Calculations on SiO2 (C2221) with r2SCAN yield an electron density of states mass of 0.55 m_e, an effective density of conduction states at 300 K of 1e+19 per cm³, a distance to the next conduction band of 2.21 eV, a hole mass of 2.8 m_e, a hole density of states mass of 6.9 m_e and an effective density of valence states at 300 K of 4.5e+20 per cm³.
With r2SCAN+rVV10, we obtain for Hg₂KSeBr₈ (P1̄) an electron density of states mass of 3.0 m_e, an effective density of conduction states at 300 K of 1.3e+20 per cm³, a distance to the next conduction band of its spin of 1.60 eV, a hole mass of 2.1 m_e, a hole density of states mass of 3.0 m_e and an effective density of valence states at 300 K of 1.3e+20 per cm³.
Calculations on PbSrLi₂Sb₂ (P3̄m1) with r2SCAN+rVV10 yield an electron density of states mass of 0.57 m_e, an effective density of conduction states at 300 K of 1.1e+19 per cm³, a distance to the next conduction band of 1.27 eV, a hole mass of 0.29 m_e, a hole density of states mass of 1.4 m_e and an effective density of valence states at 300 K of 4.4e+19 per cm³.
With r2SCAN+rVV10, we obtain for C₁₆H₁₀I₂O₂ (C2/c) an electron density of states mass of 2.4 m_e, an effective density of conduction states at 300 K of 9.3e+19 per cm³, a distance to the next conduction band of 0.03 eV, a hole mass of 12 m_e, a hole density of states mass of 11 m_e and an effective density of valence states at 300 K of 8.9e+20 per cm³.
With r2SCAN, we obtain for Bi₁₂O₁₆F₅ (P1̄) an electron density of states mass of 4.8 m_e, an effective density of conduction states at 300 K of 2.6e+20 per cm³, a distance to the next conduction band of its spin of 0.03 eV, a distance to the conduction bottom of the other spin of 1.58 eV, a hole mass of 21 m_e and a hole density of states mass of 6.7 m_e.
With r2SCAN, we obtain for Rb₂NpP₂O₈ (P3̄) an electron density of states mass of 27 m_e, an effective density of conduction states at 300 K of 3.4e+21 per cm³, a distance to the next conduction band of its spin of 0.05 eV, a hole mass of 33 m_e, a hole density of states mass of 21 m_e and an effective density of valence states at 300 K of 2.4e+21 per cm³.
Calculations on α-P₄S₅ with r2SCAN+rVV10 yield an electron density of states mass of 1.8 m_e, an effective density of conduction states at 300 K of 6.1e+19 per cm³, a distance to the next conduction band of 0.02 eV, a hole mass of 3.7 m_e, a hole density of states mass of 4.7 m_e and an effective density of valence states at 300 K of 2.6e+20 per cm³.
With r2SCAN+rVV10, we obtain for C₇H₅BrClNO₂ (P1) an electron density of states mass of 4.9 m_e, an effective density of conduction states at 300 K of 2.7e+20 per cm³, a distance to the next conduction band of 0.01 eV, a hole mass of 43 m_e, a hole density of states mass of 17 m_e and an effective density of valence states at 300 K of 1.8e+21 per cm³.
Calculations on C₁₂H₁₆CoN₆O₂S₂ (P1̄) with r2SCAN+rVV10 yield an electron density of states mass of 7.1 m_e, an effective density of conduction states at 300 K of 4.7e+20 per cm³, a distance to the next conduction band of its spin of 0.10 eV, a distance to the conduction bottom of the other spin of 0.14 eV, a hole mass of 20 m_e and a hole density of states mass of 10 m_e.
Calculations on GeSe (Imm2) with r2SCAN+rVV10 yield an electron density of states mass of 0.60 m_e, an effective density of conduction states at 300 K of 1.2e+19 per cm³, a distance to the next conduction band of 1.42 eV, a hole mass of 0.46 m_e, a hole density of states mass of 1.7 m_e and an effective density of valence states at 300 K of 5.5e+19 per cm³.
With r2SCAN+rVV10, we obtain for C₁₂H₁₁NO₂S₂ (P1̄) an electron density of states mass of 5.5 m_e, an effective density of conduction states at 300 K of 3.3e+20 per cm³, a distance to the next conduction band of 0.00 eV, a hole mass of 8.6 m_e, a hole density of states mass of 10 m_e and an effective density of valence states at 300 K of 7.9e+20 per cm³.
Calculations on YbKFr₂F₆ (Fm3̄m) with r2SCAN yield an electron density of states mass of 23 m_e, an effective density of conduction states at 300 K of 2.8e+21 per cm³, a distance to the next conduction band of its spin of 3.73 eV, a distance to the conduction bottom of the other spin of 3.74 eV, a hole density of states mass of 41 m_e and an effective density of valence states at 300 K of 6.6e+21 per cm³.
Calculations on Li₂ZnC₂O₆ (R3̄) with r2SCAN yield an electron density of states mass of 0.82 m_e, an effective density of conduction states at 300 K of 1.8e+19 per cm³, a distance to the next conduction band of 1.55 eV, a hole mass of 3.0 m_e, a hole density of states mass of 11 m_e and an effective density of valence states at 300 K of 9.4e+20 per cm³.
Calculations on κ-Ga₂O₃ (Pna2₁) with r2SCAN yield an electron density of states mass of 0.26 m_e, an effective density of conduction states at 300 K of 3.3e+18 per cm³, a distance to the next conduction band of 2.38 eV, a hole mass of 9.6 m_e, a hole density of states mass of 14 m_e and an effective density of valence states at 300 K of 1.2e+21 per cm³.
With r2SCAN, we obtain for alpha-Na₂Si₂O₅ an electron density of states mass of 0.51 m_e, an effective density of conduction states at 300 K of 9.2e+18 per cm³, a distance to the next conduction band of 0.55 eV, a hole mass of 7.6 m_e, a hole density of states mass of 9.5 m_e and an effective density of valence states at 300 K of 7.3e+20 per cm³.
With r2SCAN, we obtain for elpasolite ScNaK₂F₆ (Fm3̄m) an electron density of states mass of 26 m_e, an effective density of conduction states at 300 K of 3.4e+21 per cm³, a distance to the next conduction band of 0.00 eV, a hole mass of 5.1 m_e, a hole density of states mass of 17 m_e and an effective density of valence states at 300 K of 1.8e+21 per cm³.
Calculations on ScHgCsBr₆ (P312) with r2SCAN+rVV10 yield an electron density of states mass of 1.1 m_e, an effective density of conduction states at 300 K of 2.9e+19 per cm³, a distance to the next conduction band of 0.96 eV, a hole mass of 5.9 m_e, a hole density of states mass of 11 m_e and an effective density of valence states at 300 K of 9.1e+20 per cm³.
Calculations on MnAg₂SrCl₆ (R3̄) with r2SCAN+U+rVV10 yield an electron density of states mass of 0.25 m_e, an effective density of conduction states at 300 K of 3.2e+18 per cm³, a distance to the next conduction band of its spin of 2.01 eV, a distance to the conduction bottom of the other spin of 0.10 eV, a hole mass of 7.1 m_e and a hole density of states mass of 8.6 m_e.
With r2SCAN, we obtain for CdTcF6 (R-3) an electron density of states mass of 4.4 m_e, an effective density of conduction states at 300 K of 2.3e+20 per cm³, a distance to the next conduction band of its spin of 0.12 eV, a distance to the conduction bottom of the other spin of 0.83 eV, a hole mass of 8.9 m_e and a hole density of states mass of 9.3 m_e.
Calculations on SrInP (P3m1) with r2SCAN+rVV10 yield an electron density of states mass of 1.5 m_e, an effective density of conduction states at 300 K of 4.4e+19 per cm³, a distance to the next conduction band of 0.32 eV, a hole mass of 0.26 m_e, a hole density of states mass of 0.38 m_e and an effective density of valence states at 300 K of 5.8e+18 per cm³.
With r2SCAN+rVV10, we obtain for Na2PuBr2Cl4 (C2/m) an electron density of states mass of 12 m_e, an effective density of conduction states at 300 K of 1e+21 per cm³, a distance to the next conduction band of its spin of 0.30 eV, a distance to the conduction bottom of the other spin of 1.07 eV, a hole mass of 2.0 m_e and a hole density of states mass of 1.8 m_e.
Calculations on NaErMgCl6 (P-31c) with r2SCAN+rVV10 yield an electron density of states mass of 7.5 m_e, an effective density of conduction states at 300 K of 5.2e+20 per cm³, a distance to the next conduction band of 0.00 eV, a hole mass of 3.0 m_e, a hole density of states mass of 7.1 m_e and an effective density of valence states at 300 K of 4.7e+20 per cm³.
Calculations on AuTeBr₈ (P1̄) with r2SCAN+rVV10 yield an electron density of states mass of 3.3 m_e, an effective density of conduction states at 300 K of 1.5e+20 per cm³, a distance to the next conduction band of 0.05 eV, a hole mass of 10 m_e, a hole density of states mass of 6.5 m_e and an effective density of valence states at 300 K of 4.1e+20 per cm³.
With r2SCAN, we obtain for Np₂ClF₅ (Immm) an electron density of states mass of 17 m_e, an effective density of conduction states at 300 K of 1.8e+21 per cm³, a distance to the next conduction band of its spin of 0.00 eV, a hole density of states mass of 31 m_e, an effective density of valence states at 300 K of 4.4e+21 per cm³ and a distance to the next valence band of its spin of 0.00 eV.
With r2SCAN, we obtain for CuKRb₂O₂ (Pnnm) an electron density of states mass of 0.76 m_e, an effective density of conduction states at 300 K of 1.6e+19 per cm³, a distance to the next conduction band of 0.56 eV, a hole mass of 16 m_e, a hole density of states mass of 21 m_e and an effective density of valence states at 300 K of 2.3e+21 per cm³.
Calculations on PuUSr₂O₆ (P2₁/c) with r2SCAN+U yield an electron density of states mass of 1.9 m_e, an effective density of conduction states at 300 K of 6.6e+19 per cm³, a distance to the next conduction band of its spin of 0.04 eV, a distance to the conduction bottom of the other spin of 0.57 eV, a hole mass of 26 m_e and a hole density of states mass of 8.0 m_e.
Calculations on Ba₃Si₂As₄ (C2/c) with r2SCAN+rVV10 yield an electron density of states mass of 0.31 m_e, an effective density of conduction states at 300 K of 4.3e+18 per cm³, a distance to the next conduction band of 0.82 eV, a hole mass of 0.81 m_e, a hole density of states mass of 2.0 m_e and an effective density of valence states at 300 K of 7.2e+19 per cm³.
With r2SCAN+rVV10, we obtain for C₁₈H₁₂Lu₂O₁₄ (P1̄) an electron density of states mass of 3.0 m_e, an effective density of conduction states at 300 K of 1.3e+20 per cm³, a distance to the next conduction band of 0.20 eV, a hole mass of 33 m_e, a hole density of states mass of 17 m_e and an effective density of valence states at 300 K of 1.7e+21 per cm³.
With r2SCAN, we obtain for UCe₂S₆ (Immm) an electron density of states mass of 14 m_e, an effective density of conduction states at 300 K of 1.3e+21 per cm³, a distance to the next conduction band of its spin of 0.00 eV, a hole mass of 15 m_e, a hole density of states mass of 11 m_e and an effective density of valence states at 300 K of 9.8e+20 per cm³.
With r2SCAN+rVV10, we obtain for C₁₂H₁₄Cl₄N₂Pt (P1̄) an electron density of states mass of 3.5 m_e, an effective density of conduction states at 300 K of 1.7e+20 per cm³, a distance to the next conduction band of 0.18 eV, a hole mass of 37 m_e, a hole density of states mass of 21 m_e and an effective density of valence states at 300 K of 2.4e+21 per cm³.
With r2SCAN, we obtain for NaAlOSe (Pmc21) an electron density of states mass of 0.30 m_e, an effective density of conduction states at 300 K of 4.2e+18 per cm³, a distance to the next conduction band of 1.37 eV, a hole mass of 1.7 m_e, a hole density of states mass of 3.3 m_e and an effective density of valence states at 300 K of 1.5e+20 per cm³.
With r2SCAN+rVV10, we obtain for GaAgAt₄ (I4̄) an electron density of states mass of 0.25 m_e, an effective density of conduction states at 300 K of 3.1e+18 per cm³, a distance to the next conduction band of 1.57 eV, a hole mass of 1.0 m_e, a hole density of states mass of 1.6 m_e and an effective density of valence states at 300 K of 5.1e+19 per cm³.